DFT results

crystal  space group  system  method  remark  result
TaMoReSe6  Cm  -  LDA  -  directionally averaged hole effective mass (harmonic mean) 1.207 m_0
LiIn2Se3I  Cm  -  rSCAN  doubtful  directionally averaged hole effective mass (harmonic mean) 0.605 m_0
C10H10F6ClN2P  C2/m  under +1.5% shear between [100] and [010]  r2SCAN+rVV10  doubtful  directionally averaged hole effective mass (harmonic mean) 6.048 m_0
Ba3Be3As2PH3  R3  +2.4% biaxial strain in the (10-10) plane, other dimensions held  PBEsol  doubtful: two programs disagree under PBEsol  directionally averaged hole effective mass (harmonic mean) 0.940 m_0; strain-induced change in total energy 7.977 meV atom⁻¹
SrAsH  R3m  -0.75% biaxial strain in the (0001) plane  r2SCAN-L  -  directionally averaged hole effective mass (harmonic mean) 0.304 m_0; median ħω of optical transitions 4.345 eV; strain-induced change in total energy 0.710 meV atom⁻¹; ⟨σ∥⟩ (tension positive) -0.578 GPa
ordered Sr0.5Ca0.5O  R-3m  -1% biaxial strain parallel to (0001)  TASK  -  directionally averaged hole effective mass (harmonic mean) 0.998 m_0
Na2AlH5  P4/mmm  -  PBEsol  -  directionally averaged hole effective mass (harmonic mean) 0.895 m_0; median ħω of optical transitions 6.678 eV
Sc4Sb2Se9  Cm  -  LDA  -  directionally averaged hole effective mass (harmonic mean) 0.804 m_0
Pb2Sn2HgS5  Cm  -  SCAN+rVV10  doubtful  directionally averaged hole effective mass (harmonic mean) 0.329 m_0
Cs2Rb2HgSb2  R-3m  +2% biaxial strain in the (0001) plane, other dimensions held  PBEsol+D3  -  directionally averaged hole effective mass (harmonic mean) 1.207 m_0
Ba2OHI  P-1  P-1 site ordering, fraction of unlike pairs = 57%  PBEsol+D3(BJ)  -  directionally averaged hole effective mass (harmonic mean) 2.977 m_0
ordered GeSe0.25Te0.75  Cm  -  rSCAN  -  directionally averaged hole effective mass (harmonic mean) 0.132 m_0
Rb2SeCl4Br2  I4/mmm  on the lattice of Rb2SCl4Br2  r2SCAN  -  directionally averaged hole effective mass (harmonic mean) 1.364 m_0
Al2CO (aluminum monoxycarbide)  R-3m  -  r2SCAN  -  directionally averaged hole effective mass (harmonic mean) 0.621 m_0
BiSbTe3  -  sheet, uniaxial strain of +4% parallel to the shortest primitive vector  PBEsol  -  directionally averaged hole effective mass (harmonic mean) 0.373 m_0; strain-induced change in total energy 8.045 meV atom⁻¹; σ2D (uniaxial, tensile positive) 2.043 N/m
Hf4PdPtNi2Si4  Pm  -  TASK  -  directionally averaged hole effective mass (harmonic mean) 0.542 m_0
TeAsBr  C2/m  -  MGGAC  -  directionally averaged hole effective mass (harmonic mean) 0.711 m_0
CdAl2O4 (cadmium aluminate)  Imma  -  LDA  -  directionally averaged hole effective mass (harmonic mean) 1.083 m_0
C20H17N3O3  P1  P = 0.5 GPa  mTASK  doubtful  directionally averaged hole effective mass (harmonic mean) 5.870 m_0
BaSrPb2Se4  P2/m  -  PBEsol  -  directionally averaged hole effective mass (harmonic mean) 0.318 m_0; Voigt–Reuss–Hill shear modulus 25.66 GPa; E_VRH 65.28 GPa; νH 0.272; aggregate compressional wave velocity VP 3.555 km/s
H2AlCl5  P1  -  rev-vdW-DF2  doubtful  directionally averaged hole effective mass (harmonic mean) 4.447 m_0
BaCdAsF  P4/nmm  -  r2SCAN  -  directionally averaged hole effective mass (harmonic mean) 0.424 m_0
PbHfO3 (lead hafnate)  Amm2  same cell size and shape as PbTiO3  PBEsol  -  directionally averaged hole effective mass (harmonic mean) 0.430 m_0
β-vanadium(V) oxide  -  uniaxial strain ε = +1% along [010]  r2SCAN+D3(BJ)  -  directionally averaged hole effective mass (harmonic mean) 2.311 m_0; strain-induced change in total energy 0.810 meV atom⁻¹; uniaxial normal stress (compression negative) 2.392 GPa
TiSi2C3  Cmc2_1  -  PBEsol  -  directionally averaged hole effective mass (harmonic mean) 1.036 m_0
C3H12GaN  R3m  P = 4 GPa  r2SCAN+D4  doubtful  directionally averaged hole effective mass (harmonic mean) 1.385 m_0
C12H4F4Cl2Se2  P-1  uniaxial strain ε = -0.5% along [010]  rVV10  doubtful  directionally averaged hole effective mass (harmonic mean) 1.092 m_0
ScBiS3  R3c  +2% biaxial strain parallel to (0001)  SCAN+rVV10  -  directionally averaged hole effective mass (harmonic mean) 1.027 m_0
ScAgSe2  R-3m  -  r2SCAN  -  directionally averaged hole effective mass (harmonic mean) 0.294 m_0
C6Br2N4S2  P2_1/c  P = 6 GPa  r2SCAN+SOC  -  directionally averaged hole effective mass (harmonic mean) 2.028 m_0
Ag4TeO4S  P213  -  r2SCAN  -  directionally averaged hole effective mass (harmonic mean) 3.359 m_0
C2N4O4S3  C2/c  -3% biaxial strain in the (001) plane  r2SCAN+rVV10  -  directionally averaged hole effective mass (harmonic mean) 2.992 m_0; strain-induced change in total energy 2.809 meV atom⁻¹; ⟨σ∥⟩ (tension positive) -1.146 GPa